First-principles data

r2SCAN-D4//ωB97X-D3(BJ) predicts that gaseous GeHBr (name: bromogermylene) (remark: not checked against measurements) has an adiabatic ionization energy of 9.06 eV, a vertical electron affinity of 1.35 eV, an adiabatic electron affinity of 1.52 eV and an anion vertical detachment energy of 1.64 eV.
GGA-PBEsol gives a single Pt adatom on bare β-Mo2N(001) (unreacted with the surface) (remark: the same calculation in r2SCAN+rVV10 missed its lab check; the program warned about an electronic state) a binding energy against the free atom (positive if bound) of 6.43 eV.
r²SCAN predicts that an O atom (bonded to 2 In and 1 Ga; 3.43 Å from the defect) at an O vacancy (charge +2; the missing O was bonded to 3 In and 1 Ga; nearest metals In at 2.2 Å, Ga at 2.2 Å, In at 2.4 Å, In at 2.9 Å and Zn at 3.5 Å) in glassy InGaZnO4 (remark: such values missed their lab check; a learned potential made the glass) has a quadrupole coupling C_Q of ¹⁷O of 4.13 MHz and a field-gradient asymmetry η of 0.30.
optB88-vdW//rev-vdW-DF2 gives the decomposition of adsorbed cyclo[C(CCO)CCHCHCH] to adsorbed cyclo[C(C)CCHCHCH] and adsorbed CO on Rh(211) (remark: not checked against measurements) a reaction energy (each species adsorbed separately) of -0.70 eV.
PBE0-D3(BJ)//ωB97X-D3(BJ) predicts that the gas-phase dissociative ionization e⁻ + BCl2(OtBu) → BCl(OtBu) + Cl⁺ + 2 e⁻ (remark: not checked against measurements) has a thermochemical threshold energy at 0 K of 17.96 eV.
transition-state theory on r2SCAN+rVV10 predicts that the reaction O-H* + Ru(EtCp)2 → O-Ru(EtCp)* + EtCpH (Ru(EtCp)2 = bis(ethylcyclopentadienyl)ruthenium) at a full inhibitor layer of butanoic acid (bound by nPrCOOH + OH* → C4H7O2* + H2O; 3.4 per nm²), less one molecule per cell, on amorphous SiO2 with 4.1 OH per 100 Å² of surface (1.45 nm² cell, gas at 10 Pa) (remark: not checked against measurements; an unconfirmed saddle; one patch of a glass that a learned potential made; the slab has a lower form; with estimated vibrations) has a Arrhenius activation energy of the reaction from the adsorbed state (250 °C) of 1.99 eV, a log10 of the prefactor of the reaction from the adsorbed state in s⁻¹ (250 °C) of 11.1, a log10 of the rate constant of the reaction from the adsorbed state in s⁻¹ (250 °C) of -8.1, a log10 of the reverse rate constant in s⁻¹ (250 °C) of 5.9 and a log10 of the reaction probability per collision (250 °C) of -19.7.
r²SCAN predicts that a vacancy of Si next to interstitial F in diamond cubic Si (Fd-3m) (charge +1, Cs symmetry) (remark: the structure may be metastable in r2SCAN) has a bond length F-Si (at the defect, 64-site cell, one k-point) of 1.657 Å and a net spin moment of 0 μB.
r²SCAN gives an O atom (bonded to 3 In and 1 Ga at 1.91 to 2.29 Å) in amorphous In-Ga oxide (In:Ga = 3:1) (defect-free, quenched sample 4) (remark: such values missed their lab check; a learned potential made the glass; the sign means little, as η is near 1) a quadrupole coupling C_Q of ¹⁷O of -1.87 MHz and a field-gradient asymmetry η of 0.98.
LDA predicts that Ga-substituted wurtzite AlN (16.7% cation-site substitution) (stress-free, one quasi-random Al40Ga8N48 cell, single domain) (remark: not checked against measurements) has a piezoelectric constant e33 of 1.45 C/m², a piezoelectric constant e31 of -0.62 C/m², a piezoelectric constant e15 of -0.37 C/m² and a piezoelectric constant e31,f of a clamped film of -1.03 C/m².
HSE06 (partly with r2SCAN force constants) + T-matrix and Boltzmann transport predicts that Al-site Mn in corundum (aluminium oxide) (charge +1, 3 unpaired electrons, no free-carrier scattering, averaged over directions) (remark: the same calculation in r2SCAN missed its lab check on dopants that give free carriers; the defect's scattering is probably a little low; leaves out scattering by the defect's spin or reorientation) has a threshold defect concentration (lowering the lattice thermal conductivity at 300 K by 10%) of 1.4e+20 cm⁻³.
ωB97M-V/C-PCM//B3LYP-D4 predicts that the aqueous cleavage of the Ti-N bond of Ti(NH2)3-NHTi(NH2)3 (a cluster model of a nitrogen-rich nitride of Ti) by HF2⁻ (3 further explicit waters, etchant at 1 mol/L, a path on which the metal first binds the new group) (remark: this method missed its lab check; includes the metal's uptake of water; the metal may hold too few waters; forms with a further bridge, which can be much lower, were left out) has a Gibbs energy of the reactant complex relative to the separated reactants (25 °C) of -320.4 kJ/mol, a Gibbs energy of the first transition state relative to the separated reactants (Ti-F forms, 25 °C) of -297.4 kJ/mol, a Gibbs energy of the intermediate relative to the separated reactants (with the bond whole and a new group other than water on the metal, 25 °C) of -341.5 kJ/mol, a Gibbs energy of the second transition state relative to the separated reactants (Ti-N breaks, 25 °C) of -309.7 kJ/mol and a Gibbs energy of the product complex relative to the separated reactants (25 °C) of -341.2 kJ/mol.
r2SCAN+rVV10//rev-vdW-DF2 predicts that cyclo[C(CC)CCH(O)CCHCH]* on Mo(111) (remark: the same calculation in rev-vdW-DF2 missed its lab check) has a formation energy (against CH4(g), H2O(g) and H2(g)) of 8.66 eV.
r2SCAN+rVV10 predicts that the reaction O-H* + Hf(MeCp)2Me2 → O-Hf(MeCp)2Me* + CH4 (Hf(MeCp)2Me2 = dimethylbis(methylcyclopentadienyl)hafnium) at a full inhibitor layer of butanethiol (bound by BuSH + OH* → C4H9S* + H2O; 3.3 per nm²) on amorphous HfO2 with 6.7 OH per 100 Å² of surface (1.19 nm² cell) (remark: a surface atom is drawn up, over an unknown barrier; an unconfirmed saddle; one patch of a glass that a learned potential made) has a Bader charge of the reacting O atom at the transition state of -1.30 e, a Bader charge of the reacting H atom at the transition state of 0.50 e, a Bader charge of the reacting Hf atom at the transition state of 2.22 e and a Bader charge of the reacting C atom at the transition state of -0.47 e.
r²SCAN predicts that cobalt disilicide (CoSi2) (Fm-3m) (fluorite-type structure, in compression along [100], other stresses relaxed) (remark: not checked against measurements; approximate; only a few wavevectors were tested) has a true stress at the first instability (an elastic one) of 35.1 GPa and an engineering compressive strain at the first instability of 12.2 %.
ωB97M-V//ωB97X-D3(BJ) predicts that gaseous Ga(O)Me (name: methyloxogallium) has a change in the cation's energy on relaxing from the neutral's geometry of -0.24 eV.
RPBE ΔSCF on r2SCAN+rVV10 geometries predicts that a Hf atom (in C11H24HfN3, which has no bond to the surface; bonded to 3 N and 5 C) of reacted HfCp(NMe2)3 (turned into C11H24HfN3 (with H from the slab, with no bond to the surface)) on Ru(0001)-(1×1)-H with H in all fcc hollows (coverage 0.99 per nm²) (remark: its lab check passed, but had no case like this; its calibration, in a metal, may not carry over; other products may be lower; the hole is probably overscreened in this small cell; a charge-transfer final state, so the main line may lie higher; less sure for a transition metal in a compound) has a core-level Hf 4f7/2 binding energy (from the Fermi level, calibrated to one measured line) of 16.41 eV.
DD-PBE0 on HSE06 geometries gives N-site Sb in gallium mononitride (GaN) (charge +2, spin 1, about C1 symmetry, nucleus: Ga with 3 N at 1.89 to 1.90 Å and 1 Sb at 2.51 Å, 2.51 Å from the atom with the most spin) (remark: the ground state is unsure; the isotropic part lacks core polarization) an isotropic ⁶⁹Ga hyperfine coupling a of -55.1 MHz and an axial ⁶⁹Ga hyperfine coupling b (A∥ = a + 2b) of 18.9 MHz.
B3LYP-D4/C-PCM with no outer waters gives the aqueous species CdF3(H2O)2⁻ (distorted trigonal bipyramidal, singlet) a O-H bond length of the most positive H of 0.971 Å, a zero-point energy of 133.5 kJ/mol and a coordination number of Cd of 5.
r2SCAN with HSE06 band edges gives a F interstitial in YAl3N4 (Cm) (an ordered alloy, in the growth that favours it most, with chemical potentials relative to the elements of -5.03 eV for F) (remark: a lower state may be missing; the guest may have taken a host atom's site; the host itself is unstable; the chemical potentials are unsure; not checked against measurements) a formation energy with Fermi level at valence band top (charge +2) of -0.15 eV and a formation energy with Fermi level at valence band top (charge +1) of 0.86 eV.
scalar-relativistic Hartree-Fock gives the isolated neutral K–Cd diatomic system (lowest electronic state found, spin-unrestricted) (remark: unlike r2SCAN's) a net number of unpaired spins (0.45 Å apart) of 3 and a net number of unpaired spins (0.6 Å apart) of 3.
r²SCAN predicts that Si-site Ir in 4H-carborundum (on the hexagonal site of Si, net spin 1 μB at charge 0 and 2 μB at charge -1) (remark: such values missed their lab check) has a relaxation energy (charge 0, from the geometry of charge -1) of 0.26 eV, a Huang Rhys factor (charge 0, from the geometry of charge -1) of 3.5, an effective phonon energy (charge 0, along the 0/-1 configuration coordinate) of 63 meV, a relaxation energy (charge -1, from the geometry of charge 0) of 0.27 eV, a Huang Rhys factor (charge -1, from the geometry of charge 0) of 3.5 and an effective phonon energy (charge -1, along the 0/-1 configuration coordinate) of 65 meV.
PBEsol ΔSCF on r2SCAN geometries predicts that Bi on Ga's site in beta-Ga2O3 (C2/m) (charge 0, on the Ga site with 6 O at 1.94 to 2.07 Å, atom: Bi with 6 O at 2.22 to 2.37 Å, part of the defect) (remark: such values missed their lab check, which had only other elements; the frozen core may make Bi's shifts too large; less sure, as charge may have moved towards the hole) has a core-level Bi 4f binding-energy shift (relative to Bi on Ga's site at charge +2) of -1.87 eV.
ωB97M-V//PBE0-D3(BJ) predicts that the gas-phase reaction Ca(iPr-amd)2 → Ca(iPr-amd) + iPr-amd (iPr-amd: N,N'-diisopropylacetamidinato) (remark: not checked against measurements) has a bond dissociation enthalpy at 298 K of 437.1 kJ/mol, a Gibbs energy of reaction at 298 K and 1 bar of 377 kJ/mol, a Gibbs energy of reaction at 500 K and 1 bar of 333 kJ/mol and a Gibbs energy of reaction at 700 K and 1 bar of 289 kJ/mol.
TASK on r2SCAN geometries predicts that Sb-doped ZnO (P63mc, 1.39% of Zn sites substituted, 5.9×10²⁰ cm⁻³) (periodic array of neutral dopants, at the undoped r2SCAN lattice, site symmetry 3m, no spin-orbit coupling) (remark: not checked against measurements; another form is close in energy, and other methods may prefer it) has a calculated mean energy of the impurity band in the gap (above the valence band edge) of 0.66 eV, a calculated bottom of the impurity band in the gap (above the valence band edge) of 0.55 eV, a calculated top of the impurity band in the gap (above the valence band edge) of 0.68 eV, a filling of the impurity band in the gap of 100 %, a share on Sb of the impurity band in the gap of 25 % and a share on Sb's neighbors of the impurity band in the gap of 54 %.